Calculated properties

Within DFT (r2SCAN), CdTe (F-43m) (sheared along [001] on (110), cell otherwise free to relax) is found to have a length of the most stretched Cd–Te bond at 0% shear strain of 2.838 Å, a length of the most stretched Cd–Te bond at 1.4% shear strain of 2.842 Å, a length of the most stretched Cd–Te bond at 3.5% shear strain of 2.848 Å, a length of the most stretched Cd–Te bond at 7% shear strain of 2.860 Å, a length of the most stretched Cd–Te bond at 10.5% shear strain of 2.872 Å and a length of the most stretched Cd–Te bond at 14% shear strain of 2.885 Å.